Calculations on vanadium incorporated on the Sn sublattice in Cd2SnO4 [Pbam] (1 out of 4) with HSE06 yield a substitution energy of -2.36 eV. Calculations on Cd substituting for Zn (next to 4 Te) in Zn3STe2 [C222] (1 in 12) with SevenNet-l3i5 (machine-learned potential) yield a substitution energy of 0.14 eV. Calculations on Sb incorporated on the Ge sublattice (Sb_Ge) in GeSi7 [C2/m] (1 out of 6) with r2SCAN (remark: doubtful) yield a substitution energy of 1.16 eV. Calculations on Sb substituting for As in InGaPAs [P2221] (1 in 8) with r2SCAN+rVV10 yield a substitution energy of 0.67 eV. With PET-OMAD-S (machine-learned potential), we obtain for Cd incorporated on the Ag sublattice (Cd_Ag) (site 2 of 4) in Ag9Ga2Sn [P4/mmm] (1 out of 18) (remark: doubtful: it relaxed to a cell whose proportions differ from the given one's by over 8%) a substitution energy of 0.01 eV. With PBEsol, we obtain for Zr incorporated on the Ta sublattice (Zr_Ta) in Ta2RuCo5 [Cmmm] (1 out of 8) a substitution energy of 0.32 eV. With rev-vdW-DF2, we obtain for Bi incorporated on the Hf sublattice (Bi_Hf) in Ca2HfO4 [Pbam] (1 out of 4) (remark: doubtful: it includes the strain energy of another functional's geometry) a substitution energy of 8.11 eV. With LDA, we obtain for Ge substituting for Sn (site 3 of 3) in Ca2AgZn3Sn4 [C222] (1 in 12) (remark: doubtful: it includes the strain energy of another functional's geometry) a substitution energy of -0.13 eV. Calculations on Al incorporated on the Mo sublattice (Al_Mo) (site 1 of 2) in delta-MoN [P63mc] (1 out of 16) with PET-OMAD-S (machine-learned potential) yield a substitution energy of 0.13 eV. Calculations on Au incorporated on the Sn sublattice (Au_Sn) in K2NiF4-type Ba2SnO4 (1 out of 5) with MACE-MPA-0+D3(BJ) (machine-learned potential) yield a substitution energy of 6.25 eV. With PBEsol, we obtain for Ir incorporated on the Rh sublattice (Ir_Rh) in Fe4RhNi3 [Pmma] (1 out of 4) a substitution energy of -0.10 eV. With PBEsol, we obtain for Pt incorporated on the Al sublattice (Pt_Al) (next to 1 C and 3 N) in Al6C3N2 [R-3m] (1 out of 24) (remark: doubtful) a substitution energy of 5.37 eV.